When Mg2NF (R-3m) is calculated with r2SCAN, the density is 3.084 g/cm³, the mean distance to the nearest neighbour is 2.160 Å, the lattice constant a is 3.156 Å, the lattice constant c is 15.28 Å and the mean distance from the Mg site to its 6 nearest neighbours is 2.233 Å. Experiment gives Mg2NF (tetragonal, I41/amd) a density of 3.07 g/cm³ (X-ray density, powder X-ray diffraction).
When antiperovskite InEr3C is calculated with PBEsol (remark: not the ground state), the density is 9.239 g/cm³, the mean distance to the nearest neighbour is 2.617 Å, the lattice constant a is 4.834 Å and the mean distance from the C site to its 6 nearest neighbours is 2.417 Å. Experimentally, it has a = 4.832 Å (cubic antiperovskite).
When Cd5Hg3S5Se3 (P3m1) is calculated with r2SCAN, the density is 6.025 g/cm³, the mean distance to the nearest neighbour is 2.574 Å, the lattice constant a is 4.237 Å, the lattice constant c is 27.68 Å and the mean distance from the Cd site to its 4 nearest neighbours is 2.583 Å.
When AlRh4Ti5 (P4/mmm) is calculated with r2SCAN, the density is 7.514 g/cm³, the mean distance to the nearest neighbour is 2.676 Å, the lattice constant a is 3.192 Å, the lattice constant c is 14.70 Å and the mean distance from the Rh site to its 8 nearest neighbours is 2.683 Å.
When ZnNiIrBa (R3m) is calculated with r2SCAN, the density is 8.626 g/cm³, the mean distance to the nearest neighbour is 2.628 Å, the lattice constant a is 4.280 Å, the lattice constant c is 16.52 Å and the mean distance from the Zn site to its 6 nearest neighbours is 2.527 Å.
We ran r2SCAN on InScRb2Br6 (R-3) and found that its density is 3.660 g/cm³, its mean distance to the nearest neighbour is 2.878 Å, its lattice constant a is 8.275 Å, its lattice constant c is 18.59 Å and its mean distance from the Rb site to its 6 nearest neighbours is 3.571 Å.
We ran r2SCAN on Cd7S2Se2Te3 (R3m) and found that its density is 5.425 g/cm³, its mean distance to the nearest neighbour is 2.656 Å, its lattice constant a is 4.413 Å, its lattice constant c is 75.77 Å and its mean distance from the Cd site to its 4 nearest neighbours is 2.708 Å.
When Pb2HgO2I2 (C2/m) is calculated with r²SCAN+rVV10, the density is 8.345 g/cm³, the mean distance to the nearest neighbour is 2.498 Å, the lattice constant a is 12.11 Å, the lattice constant b is 4.097 Å, the lattice constant c is 8.618 Å and the β of the conventional cell is 123.0 °.